Simulation summary

| Formula | Case | Theory | QTAIM atomic charge of In in the ground state [e] | Change in In Bader charge relative to the perfect crystal [e] |
|---|---|---|---|---|
| CuAu-I ordered GaInAs2 | Ir-on-Ga substitution, In and Ga in alternate (001) planes (the real alloy is mostly random), charge +2, atom: In with 4 As at 2.61 to 2.70 Å, 4.2 Å from the defect | r2SCAN | 0.69 | -0.02 |